First-principles data

Measurements on LuF3 (orthorhombic, Pnma) find a formation enthalpy of -1681.1 kJ/mol, or -4.3559 eV/atom (298 K).
Task: estimate the r2SCAN+rVV10 result for LuF3 (space group R-3c).
Answer: formation energy -4.32 eV/atom

Task: estimate the r2SCAN+rVV10 result for SnBrCl (space group R-3).
Answer: calculated least direct gap 3.46 eV

Task: estimate the r2SCAN result for Li2N3 (space group Pm-3).
Answer: formation energy -0.11 eV/atom

Task: estimate the r2SCAN+U+rVV10 result for KFe2F6 (space group #163).
Answer: formation energy -2.70 eV/atom